Computed values

According to ωB97X-D3(BJ), gaseous W(CO)2 (name: dicarbonyltungsten) has a zero-point energy of 0.438 eV, a lowest harmonic wavenumber of 110 cm-1 and a highest harmonic wavenumber of 2049 cm-1.

According to ωB97X-D3(BJ), gaseous SbClBr (name: bromochloroantimony) has a zero-point energy of 0.048 eV.

According to ωB97X-D3(BJ), gaseous MgH(NMe2)⁺ (doublet, cation of: (dimethylamido)hydridomagnesium) has a zero-point energy of 2.321 eV.

According to ωB97X-D3(BJ), gaseous MoOCl2⁺ (doublet, cation of: dichlorooxomolybdenum) has a zero-point energy of 0.167 eV.

According to ωB97X-D3(BJ), gaseous AlF(NH2)⁻ (singlet, anion of: amidofluoroaluminium) has a zero-point energy of 0.711 eV, a lowest harmonic wavenumber of 227 cm-1 and a highest harmonic wavenumber of 3654 cm-1.

At the ωB97X-D3(BJ) level, gaseous ZnCl(OiPr) (name: chloro(isopropoxo)zinc) shows a zero-point energy of 2.708 eV.

At the ωB97X-D3(BJ) level, gaseous HfOI2⁻ (doublet, anion of: diiodooxohafnium) shows a zero-point energy of 0.091 eV.

According to ωB97X-D3(BJ), gaseous Si(vinyl)F⁻ (doublet, anion of: fluoro(vinyl)silicon) has a zero-point energy of 1.168 eV, a lowest harmonic wavenumber of 170 cm-1 and a highest harmonic wavenumber of 3188 cm-1.

According to ωB97X-D3(BJ), gaseous MgS⁻ (doublet, anion of: magnesium monosulfide) has a zero-point energy of 0.032 eV and a harmonic wavenumber of 508 cm-1.

At the ωB97X-D3(BJ) level, gaseous SiH2(NSi2H6) (name: (disilylamido)dihydridosilicon) shows a zero-point energy of 2.000 eV.

At the ωB97X-D3(BJ) level, gaseous SnEt3⁻ (singlet, anion of: triethyltin) shows a zero-point energy of 5.239 eV.

According to ωB97X-D3(BJ), gaseous GeHI3⁻ (doublet, anion of: triiodogermane) has a zero-point energy of 0.251 eV, a lowest harmonic wavenumber of 15 cm-1 and a highest harmonic wavenumber of 2047 cm-1.

According to ωB97X-D3(BJ), gaseous SnF4(PH3) (name: tetrafluoro(phosphine)tin) has a zero-point energy of 0.970 eV.

At the ωB97X-D3(BJ) level, gaseous PdF2 (name: palladium difluoride) (remark: a ground state's spin is unsure) shows a zero-point energy of 0.088 eV.

At the ωB97X-D3(BJ) level, gaseous Pt(PMe3) (name: (trimethylphosphine)platinum) shows a zero-point energy of 3.148 eV.

At the ωB97X-D3(BJ) level, gaseous RhH(CO) (name: carbonylhydridorhodium) shows a zero-point energy of 0.400 eV.

At the ωB97X-D3(BJ) level, gaseous NBr2⁺ (singlet, cation of: nitrogen dibromide) shows a zero-point energy of 0.106 eV.

At the ωB97X-D3(BJ) level, gaseous OsOCl4 (name: tetrachlorooxoosmium) shows a zero-point energy of 0.258 eV, a lowest harmonic wavenumber of 60 cm-1 and a highest harmonic wavenumber of 1148 cm-1.

According to ωB97X-D3(BJ), gaseous MgEt(NH2) (name: amido(ethyl)magnesium) has a zero-point energy of 2.396 eV.

At the ωB97X-D3(BJ) level, gaseous 4-MeC6H4NH2⁺ (doublet, cation of: 4-methylaniline) shows a zero-point energy of 3.981 eV.

According to ωB97X-D3(BJ), gaseous SiMe2(OiPr) (name: isopropoxodimethylsilicon) has a zero-point energy of 4.714 eV.

According to ωB97X-D3(BJ), gaseous As(vinyl) (name: vinylarsenic) has a zero-point energy of 1.130 eV, a lowest harmonic wavenumber of 282 cm-1 and a highest harmonic wavenumber of 3233 cm-1.

At the ωB97X-D3(BJ) level, gaseous CoF4⁺ (septet, cation of: cobalt tetrafluoride) (remark: a ground state's spin is unsure) shows a zero-point energy of 0.196 eV, a lowest harmonic wavenumber of 83 cm-1 and a highest harmonic wavenumber of 783 cm-1.

According to ωB97X-D3(BJ), gaseous Nb(OH)3 (name: trihydroxoniobium) (remark: a ground state's spin is unsure) has a zero-point energy of 1.014 eV, a lowest harmonic wavenumber of 98 cm-1 and a highest harmonic wavenumber of 4011 cm-1.